Calculated properties

low quartz (silicon dioxide), Tc_Si center, charge +1, spin 1, about C2 symmetry, nucleus: O with 2 Si at 1.60 to 1.62 Å, 3.53 Å from the atom with the most spin, mean of 2 alike by PBEsol on HSE06 geometries -> isotropic ¹⁷O hyperfine coupling a -0.92 MHz, axial ¹⁷O hyperfine coupling b (A∥ = a + 2b) -0.36 MHz, quadrupole coupling eQVzz/h of ¹⁷O -5.02 MHz, net spin on the atom (in its Voronoi cell) 0.003 electrons
a Si dangling bond (backed by two O and one Si) near the interface of SiO2 on Si0.75Ge0.25(110) strained to Si, 1.4 Å into the amorphous SiO2 from interface 1, total charge 0, reaction: Si-F + H2O → Si-OH + HF by r2SCAN (remark: one path at one site in one model; an end point may not be fully relaxed; more than one step, with one saddle converged; the reactants have a lower arrangement; only H's modes are counted, with one too many at the saddle; not checked against measurements) -> zero-point correction to the forward barrier (with hydrogen) -0.099 eV, zero-point correction to the forward barrier (with deuterium) -0.070 eV, zero-point correction to the reverse barrier (with hydrogen) -0.069 eV, zero-point correction to the reverse barrier (with deuterium) -0.049 eV, zero-point correction to the reaction energy (with hydrogen) -0.030 eV, zero-point correction to the reaction energy (with deuterium) -0.022 eV
α-Al2O3 [R-3c], Mg on Al's site next to Zr on Al's site, charge +1, spin 1/2, about C1 symmetry, nucleus: Zr with 6 O at 1.98 to 2.18 Å, part of the defect, 4.33 Å from the atom with the most spin by PBEsol on HSE06 geometries -> quadrupole coupling eQVzz/h of ⁹¹Zr -36.0 MHz, net spin on the atom (in its Voronoi cell) 0.000 electrons
amorphous GaZnO_x (Ga/Zn = 1/1), Ga atom (bonded to 5 O at 1.85 to 2.02 Å), no defects, quench #6 by r2SCAN (remark: such values missed their lab check; a learned potential made the glass) -> quadrupole coupling C_Q of ⁷¹Ga -2.2 MHz, field-gradient asymmetry η 0.81
β-Si3N4(0001) substrate with reactive-site densities of 6.0 NH2/nm² and 6.0 NH/nm², reaction N-H* + Fe(iPr-amd)2 → N-Fe(iPr-amd)* + HiPr-amd (first ligand exchange; iPr-amd = N,N'-diisopropylacetamidinato), lateral cell area of 1.50 nm² by rev-vdW-DF2//r2SCAN+rVV10 (remark: r2SCAN+rVV10 missed its lab check on barriers) -> activation barrier (from the adsorbed state) 0.82 eV, transition-state energy (relative to the separated reactants) 0.00 eV, reverse barrier (largest rise from a minimum to a saddle) 0.20 eV, overall barrier (largest rise from any state to a later one, desorption included) 1.27 eV
tetragonal SrTiO3 [I4/mcm], vacancy of Sr, net spin 1 μB at charge -1 and 0 μB at charge -2 by HSE06 (remark: one charge is never the lowest (negative U); depends on the cell's size; may include a distortion of the host itself; such energies were too low in their lab check) -> vertical emission energy if radiative (electron capture at charge -1) 1.67 eV, vertical photoionization energy (hole release from charge -1) 1.68 eV
amorphous GaZnO_x (Ga/Zn = 5/1), O atom (neighbours Ga at 1.89 Å (which has 6 O), Ga at 1.89 Å (4 O), Ga at 1.94 Å (4 O)), pristine structure from quench run 6, 1 eV line broadening, absolute energy scale set by the measured peak of ZnO by r2SCAN with a full core hole (remark: not checked against measurements; a learned potential made the glass) -> peak cross-section of the O K-edge absorption (1st of 3 peaks) 1.01 Mb, peak cross-section of the O K-edge absorption (2nd of 3 peaks) 0.72 Mb, peak cross-section of the O K-edge absorption (3rd of 3 peaks) 0.45 Mb
the aqueous cleavage of the Si-O bond of Si(OSiH3)(CH3)2-OSiH3 (a cluster model of a low-k organosilicate) by F⁻ with NH4⁺, 3 further explicit waters, etchant at 1 mol/L, its parts already together, associative path by LC-ωPBE-D3(BJ)/SMD//B3LYP-D4 (remark: this method missed its lab check; the change with temperature is unreliable) -> log10 of the Eyring rate per bond in s⁻¹ (80 °C, 1 mol/L of preassociated etchant) -1.3
cubic carbon [Fd-3m], Re_C center, q = +1, S = 1, ~T_d by PBEsol on HSE06 geometries -> net spin on all the C atoms 0.66 electrons, net spin on all the Re atoms 1.34 electrons
unpassivated Si0.5Ge0.5(100), p(2×2) buckled-dimer reconstruction, etch step PF3(g) → F (on 1 Si) + PF2 (on 1 Ge) (PF3 breaking its P-F bond), 1.22 nm² slab model by HSE06-D3(BJ)//r2SCAN+rVV10 (remark: not checked against measurements; one random arrangement of the alloy) -> adsorption energy before reaction (negative if bound) -0.97 eV, reaction energy (from the separated reactants to the product) -1.45 eV
OH-terminated anatase TiO2(001) (4.7 terminal OH nm⁻²), surface Ti atom (bonded to 4 O, and to O of the adsorbate; 1.4 Å below the adsorbate-free surface's top heavy atom) beside adsorbed atomic O, 0.78 nm⁻² coverage by r2SCAN+rVV10 (remark: the real surface's full reconstruction is left out; a bond of the surface opens) -> shortest bond length Ti-O 1.76 Å, longest bond length Ti-O 2.03 Å, bond length Ti-O (to the adsorbate) 2.07 Å
diamond-cubic Ge [Fd-3m], As on Ge's site next to C on Ge's site, net spin 1 μB at charge 0 and 0 μB at charge -1 by HISS (remark: the pair isn't bound at some charges; such values missed their lab check) -> relaxation energy (charge 0, from the geometry of charge -1) 0.16 eV, Huang Rhys factor (charge 0, from the geometry of charge -1) 6.8, effective phonon energy (charge 0, along the 0/-1 configuration coordinate) 24 meV, relaxation energy (charge -1, from the geometry of charge 0) 0.15 eV, Huang Rhys factor (charge -1, from the geometry of charge 0) 6.3, effective phonon energy (charge -1, along the 0/-1 configuration coordinate) 25 meV
gas-phase oxygen atom transfer (OAT) reaction of IrH(PF3)3 with N2O forming IrH(O)(PF3)3 and N2 by PBE0-D3(BJ)//ωB97X-D3(BJ) (remark: the same calculation in ωB97M-V missed its lab check on activation energies; strong spin-orbit coupling is left out; a far lower saddle may exist) -> transition-state enthalpy at 298 K (relative to the separated reactants, triplet path, step 2 of 2) 176.5 kJ/mol
bare Au(111) surface, ordered monolayer of the amine C12H27N (R-NH2 → RNH2*, R = dodecyl) by rev-vdW-DF2 (remark: not checked against measurements; without the herringbone reconstruction; a small difference, which magnifies errors) -> reaction energy per added molecule (on going from 3.92 to 4.58 per nm², negative if favourable) -1.1 eV
zinc-blende indium(III) phosphide, N_P–H_i pair, charge +1, C3v symmetry, local vibrational mode: the 3rd highest of 4, 2-fold degenerate by HSE06 at r2SCAN's lattice -> harmonic wavenumber (64-site cell, one k-point) 420 cm-1
amorphous In-Ga-Zn oxide (In:Ga:Zn = 4:1:1), Ga atom (bonded to 4 O; 3.91 Å from the defect) at an O vacancy with one H 4.1 Å away (charge -1; as H on metal; the missing O was bonded to 3 In and 1 Ga; the metals nearest to the vacant site are In at 1.6 Å, In at 1.7 Å, In at 2.5 Å, In at 3.3 Å and In at 3.4 Å) by LAK on r2SCAN geometries (remark: such values missed their lab check; a learned potential made the glass; it may ionize in a larger cell; metals trap two of the electrons, and in HSE06 such forms are almost never as stable as charge +1) -> quadrupole coupling C_Q of ⁷¹Ga -12.2 MHz
m-hafnium dioxide, Mg_Hf–S_O pair, charge -1, spin 1/2, on the O site with 3 Hf at a mean 2.08 Å, about C1 symmetry, nucleus: Hf with 6 O at 2.04 to 2.23 Å and 1 S at 2.75 Å, 2.75 Å from the atom with the most spin by PBEsol on HSE06 geometries (remark: this charge is never the stable one) -> net spin on the atom (in its Voronoi cell) 0.050 electrons
amorphous oxide with a metal composition of In:Ga:Zn = 2:1:3, In atom (bonded to 6 O; 3.95 Å from the defect) at an O vacancy holding two H (charge +2; as one H on metal and a hydroxyl; the missing O was bonded to 1 Ga and 3 Zn; nearest metals Zn at 1.9 Å, Zn at 2.0 Å, Zn at 2.3 Å, Ga at 3.1 Å and Zn at 3.4 Å) by r2SCAN (remark: not checked against measurements; a learned potential made the glass; without the cell's charged background, about 0.2 eV higher per unit of positive charge; with the core hole its sign may differ) -> initial-state In 1s binding-energy shift (relative to its element's mean in the defect-free film) 0.16 eV, initial-state In 1s binding-energy shift (relative to the same atom without the defect) -0.04 eV
amorphous In2O3, nearest metal to an H on metal at an O vacancy holding two H (charge +2) by HSE06 on r2SCAN geometries (remark: such values missed their lab check, which had only other elements; a learned potential made the glass) -> size of the quadrupole coupling C_Q of ¹¹⁵In (mean over 7 sites where that is In) 259 MHz, size of the quadrupole coupling C_Q of ¹¹⁵In (lowest of 7 sites where that is In) 88 MHz, size of the quadrupole coupling C_Q of ¹¹⁵In (highest of 7 sites where that is In) 380 MHz, scatter (1σ) of the size of the quadrupole coupling C_Q of ¹¹⁵In (over 7 sites where that is In) 107 MHz
gas-to-solid reaction forming one NiSi2(s) from Ni(CH2CHCH2)2(g) and 4 SiH2I2(g), with 2 SiI4(g), 2 CH3CHCH2(g) and 3 H2(g) as by-products by rev-vdW-DF2 (remark: this method missed its lab check, putting depositions too far uphill) -> electronic reaction energy -3.07 eV, reaction free energy with each gas at 1 bar (200 °C) -3.85 eV, reaction free energy with each gas at 1 bar (300 °C) -4.03 eV, reaction free energy with each gas at 1 bar (400 °C) -4.21 eV
adsorbed CH3 on Me-amd-precovered (3.2 nm⁻²) Co/Si-terminated CoSi(100), 1.56 nm² cell, Me-amd: N,N'-dimethylacetamidinate by r2SCAN+rVV10//rev-vdW-DF2 (remark: the same calculation in rev-vdW-DF2 missed its lab check on clean surfaces; the layer has a lower arrangement that the search missed; the slab's lower magnetic state isn't used; the clean surface's cell may differ in width) -> change in adsorption energy from the clean surface (positive if weaker) 0.20 eV
near-interface Ge dangling bond with three Ge back-bonds at SiO2/Ge(001), Ge side of interface 2, d = 1.0 Å by HSE06 (remark: one site in one model) -> net spin moment (charge state 0) 1 μB, length of the Ge atom's shortest bond, to Ge (charge state 0) 2.453 Å, intrinsic atomic orbital (IAO) charge of the Ge atom (charge state 0) 0.09 e, largest Hirshfeld spin of one atom, on Ge (charge state 0) 0.51 μB
substitution of Si by Ti at the coincidence interface formed by the Si-terminated (111) surface of CoSi2 and the N-terminated (0001) surface of WC-type TaN, Γ = 1/0.86 atoms/nm², 7:12 interface supercell, twisted by 10.9°, TaN lattice strained -2.2% and -2.2% by RPBE (remark: the same calculation in r2SCAN missed its lab check; an idealized interface, with no sites tried inside the TaN; a lower structure may exist; the clean interface may be only metastable; the conductor would break within itself first; the fracture surfaces are metastable) -> Rice-Wang change in the work of separation per solute atom (negative if embrittling) (solute on the CoSi2 fracture surface) 1.80 eV
wurtzite aluminium nitride, S_N–Ti_Al pair, charge +1, spin 1/2, about Cs symmetry, nucleus: N with 3 Al at 1.88 to 1.91 Å and 1 Ti at 1.91 Å, 1.91 Å from the atom with the most spin by HSE06 -> isotropic ¹⁴N hyperfine coupling a -2.93 MHz, axial ¹⁴N hyperfine coupling b (A∥ = a + 2b) 0.26 MHz, quadrupole coupling eQVzz/h of ¹⁴N -1.23 MHz, field-gradient asymmetry η 0.28, net spin on the atom (in its Voronoi cell) -0.011 electrons, net s spin on the atom (in its PAW sphere) -0.001 electrons
SiHCl3 adsorption on GaN(0001) covered by NH2 on 0.75 and NH3 on 0.25 of the top Ga atoms, non-dissociative adsorption, θ = 0.95 nm⁻² by r2SCAN+rVV10 (remark: the slab has an unscreened polarization field) -> shortest nonbonded distance from adsorbate Cl to surface H 2.96 Å, largest change in Si-Cl bond length on adsorption 0.006 Å, largest change in Si-H bond length on adsorption 0.000 Å
amorphous In-Ga-Zn oxide (In:Ga:Zn = 3:2:1), Ga atom (bonded to 4 O; 3.17 Å from the defect) at interstitial H (charge -1; as H on metal; nearest metals In at 1.8 Å, In at 1.9 Å, Zn at 3.0 Å, In at 3.2 Å and Ga at 3.2 Å) by LAK on r2SCAN geometries (remark: such values missed their lab check; a learned potential made the glass; usually not the lowest form at this charge; includes a lasting rearrangement of the glass) -> quadrupole coupling C_Q of ⁷¹Ga -16.3 MHz
BH3 coadsorbed with acac on Ru(10-15) (acac preadsorbed at 1.8 nm⁻²), 1.69 nm² cell, acac: acetylacetonate by r2SCAN+rVV10//rev-vdW-DF2 (remark: the same calculation in rev-vdW-DF2 missed its lab check on clean surfaces; the clean surface's cell may differ in width) -> change in adsorption energy from the clean surface (positive if weaker) -0.01 eV
amorphous InZnO_x (In/Zn = 5/1), Zn atom (bonded to 4 O; to 5 O without the defect; 2.22 Å from the defect) at an O vacancy (charge 0; the missing O was bonded to 2 In and 1 Zn; nearest metals In at 1.2 Å, In at 2.1 Å, Zn at 2.2 Å, Zn at 3.1 Å and In at 3.4 Å) by r2SCAN (remark: such values missed their lab check; a learned potential made the glass) -> quadrupole coupling C_Q of ⁶⁷Zn 31.1 MHz, field-gradient asymmetry η 0.69
reaction AlH3(N(CH3)3)* → AlH3* + N(CH3)3* on Mo(110) carrying 5.3 preadsorbed Br per nm², lateral cell area: 1.12 nm² by rev-vdW-DF2 (remark: this method missed its lab check on clean surfaces' barriers; the layer rearranges into a higher form than its reference, and a lower one may exist; only an estimate, as no saddle converged) -> energy of the transition state relative to the gas-phase reactant -1.11 eV
cubic niobium metal [Im-3m], (111) cleavage, bulk interplanar distance at the cut d = 0.95 Å by RPBE on rescaled r2SCAN geometries (remark: not checked against measurements; may be of another magnetic state) -> relaxed work of separation (both faces together, in the 1×1 cell) 4.42 J/m², rigid work of separation (both faces together, unrelaxed) 5.05 J/m², peak traction (in rigid separation, estimated at r2SCAN's peak opening) 27.0 GPa
one C atom on free-standing monolayer h-BN, four-atom hole around one B (that B and its three neighbours removed) by RPBE-D3(0) on r2SCAN+rVV10 geometries (remark: r2SCAN+rVV10 missed the one such barrier measured; bonds of the sheet break open; the top is no saddle, but the path's highest minimum; only between two bound sites, not for getting free; leaving the opening costs more; partly strain, at r2SCAN+rVV10's lattice constant) -> barrier to pass through the sheet from where it lands 0.00 eV
MgZnO2 (Pmc21) with 6.25% of the O sites occupied by H (2.6×10²¹ cm⁻³), ordered alloy, periodic array of neutral dopants, site beside 2 Mg and 2 Zn, at the undoped r2SCAN lattice, site symmetry m, no spin-orbit coupling by HSE06 on r2SCAN geometries (remark: not checked against measurements; another form is close in energy, and other methods may prefer it) -> band velocity relative to the undoped band's (corrected for the array's band folding, at the Fermi surface) 0.86, spectral weight kept by the unfolded band (at the Fermi surface) 77 %, share of the band on H (at the Fermi surface) 1.4 %, share of the band on the replaced atom before doping (at the Fermi surface) 3.6 %